First-principles data

Q: What does DFT-r2SCAN give for Ti4NiBi2 (I4/mcm, no. 140)?
A: The maximum local moment m_max is 0.50 μ_B, the saturation magnetization is 0.00 T, the absolute DOS spin polarization at EF is 0.00 % and the magnetic energy difference ΔE = E_other − EFM (lowest-energy other order) is -13 meV per magnetic atom.

Task: estimate the DFT-r2SCAN result for Zr4AlN2 (P6_3/mmc, no. 194) (remark: the magnetic order is undecided).
Answer: maximum local moment m_max 0.07 μ_B, saturation magnetization 0.06 T and absolute DOS spin polarization at EF 29 %

Task: estimate the DFT-r2SCAN result for OsBe15Sn16As32 (P-4, no. 81).
Answer: maximum local moment m_max 0.53 μ_B, saturation magnetization 0.00 T, absolute DOS spin polarization at EF 0.00 % and magnetic energy difference ΔE = E_other − EFM (lowest-energy other order) -25 meV per magnetic atom

Q: What does DFT-r2SCAN give for Mg8MnIn7F40 (C2) (remark: the magnetic order is undecided)?
A: The maximum local moment m_max is 3.21 μ_B, the saturation magnetization is 0.06 T and the magnetic energy difference ΔE = E_other − EFM (lowest-energy other order) is 0.0 meV per magnetic atom.

Q: What does r2SCAN+U give for Mg4VO5 (C2/m, no. 12)?
A: The maximum local moment m_max is 2.20 μ_B, the saturation magnetization is 0.00 T and the magnetic energy difference ΔE = E_other − EFM (lowest-energy other order) is -142 meV per magnetic atom.

Task: estimate the r2SCAN+rVV10 result for Ti3TaIn2 (Cmmm, no. 65) (remark: the magnetic order is undecided).
Answer: maximum local moment m_max 0.47 μ_B, saturation magnetization 0.00 T, absolute DOS spin polarization at EF 0.00 % and magnetic energy difference ΔE = E_other − EFM (lowest-energy other order) -4 meV per magnetic atom

Task: estimate the DFT-HSE06 result for Ca16CN8F7 (P-1).
Answer: maximum local moment m_max 1.87 μ_B and saturation magnetization 0.00 T

Task: estimate the DFT-r2SCAN result for B19 TiPt (remark: the magnetic order is undecided).
Answer: maximum local moment m_max 0.33 μ_B, saturation magnetization 0.00 T, absolute DOS spin polarization at EF 0.00 % and magnetic energy difference ΔE = E_other − EFM (lowest-energy other order) -3 meV per magnetic atom

Task: estimate the PBE0 result for Ca7ScF16 (Fm-3m) (remark: the magnetic order is undecided).
Answer: maximum local moment m_max 0.67 μ_B, saturation magnetization 0.04 T and magnetic energy difference ΔE = E_other − EFM (lowest-energy other order) 0.0 meV per magnetic atom

Task: estimate the r2SCAN+U result for CaCo3V4O12 (P1, no. 1) (remark: the magnetic order is undecided).
Answer: maximum local moment m_max 2.55 μ_B, saturation magnetization 0.00 T and magnetic energy difference ΔE = E_other − EFM (lowest-energy other order) -2 meV per magnetic atom

Q: What does DFT-r2SCAN give for Fe2IrGa (F-43m, no. 216)?
A: The maximum local moment m_max is 2.98 μ_B, the saturation magnetization is 1.30 T, the absolute DOS spin polarization at EF is 45 % and the magnetic energy difference ΔE = E_other − EFM (lowest-energy other order) is 128 meV per magnetic atom.

Task: estimate the r2SCAN+rVV10 result for Cs4Au (Cmmm) (remark: the magnetic order is undecided).
Answer: maximum local moment m_max 0.02 μ_B, saturation magnetization 0.02 T and absolute DOS spin polarization at EF 9 %

Task: estimate the r2SCAN+U+rVV10 result for CaLaFeWO6 (P1).
Answer: maximum local moment m_max 3.41 μ_B, saturation magnetization 0.00 T and magnetic energy difference ΔE = E_other − EFM (lowest-energy other order) -30 meV per magnetic atom

Task: estimate the r2SCAN+rVV10 result for CuIn5O8 (F-43m, no. 216) (remark: the magnetic order is undecided).
Answer: maximum local moment m_max 0.20 μ_B, saturation magnetization 0.01 T, absolute DOS spin polarization at EF 90 % and magnetic energy difference ΔE = E_other − EFM (lowest-energy other order) 2 meV per magnetic atom

Task: estimate the DFT-r2SCAN result for Y11Al20CrO48 (F222, no. 22) (remark: the magnetic order is undecided).
Answer: maximum local moment m_max 2.60 μ_B, saturation magnetization 0.04 T and magnetic energy difference ΔE = E_other − EFM (lowest-energy other order) 0.0 meV per magnetic atom

Q: What does DFT-r2SCAN give for CeFeSi (P4/nmm, no. 129)?
A: The maximum local moment m_max is 1.48 μ_B, the saturation magnetization is 0.00 T and the absolute DOS spin polarization at EF is 0.00 %.

Task: estimate the DFT-r2SCAN result for CrRh2Te4 (C2/m).
Answer: maximum local moment m_max 3.55 μ_B, saturation magnetization 0.00 T, absolute DOS spin polarization at EF 0.00 % and magnetic energy difference ΔE = E_other − EFM (lowest-energy other order) -18 meV per magnetic atom

Q: What does DFT-r2SCAN give for Sr7MgMn4Fe4O24 (R3m, no. 160)?
A: The maximum local moment m_max is 3.18 μ_B, the saturation magnetization is 0.58 T, the absolute DOS spin polarization at EF is 100 % and the magnetic energy difference ΔE = E_other − EFM (lowest-energy other order) is -25 meV per magnetic atom.

Q: What does DFT-r2SCAN give for Mn6Rh5Ga (Cmmm, no. 65)?
A: The maximum local moment m_max is 3.77 μ_B, the saturation magnetization is 0.00 T, the absolute DOS spin polarization at EF is 0.00 % and the magnetic energy difference ΔE = E_other − EFM (lowest-energy other order) is -127 meV per magnetic atom.

Q: What does r2SCANh give for Zn8Ti7VN16 (P1, no. 1) (remark: the magnetic order is undecided)?
A: The maximum local moment m_max is 0.73 μ_B, the saturation magnetization is 0.03 T and the magnetic energy difference ΔE = E_other − EFM (lowest-energy other order) is 0.0 meV per magnetic atom.

Task: estimate the DFT-r2SCAN result for PuAl3 (Pm-3m, no. 221).
Answer: maximum local moment m_max 4.93 μ_B, saturation magnetization 0.00 T, absolute DOS spin polarization at EF 0.00 % and magnetic energy difference ΔE = E_other − EFM (lowest-energy other order) -177 meV per magnetic atom

Q: What does r2SCAN+rVV10 give for Hf6Zn6N (Fd-3m, no. 227) (remark: the magnetic order is undecided)?
A: The maximum local moment m_max is 0.06 μ_B, the saturation magnetization is 0.06 T, the absolute DOS spin polarization at EF is 18 % and the magnetic energy difference ΔE = E_other − EFM (lowest-energy other order) is 1 meV per magnetic atom.

Task: estimate the DFT-r2SCAN result for 1T-vanadium diselenide (remark: the magnetic order is undecided).
Answer: maximum local moment m_max 1.25 μ_B, saturation magnetization 0.19 T, absolute DOS spin polarization at EF 82 % and magnetic energy difference ΔE = E_other − EFM (lowest-energy other order) 2 meV per magnetic atom

Q: What does r2SCANh give for Cd15ReO8Te8 (C2, no. 5)?
A: The maximum local moment m_max is 0.76 μ_B and the saturation magnetization is 0.03 T.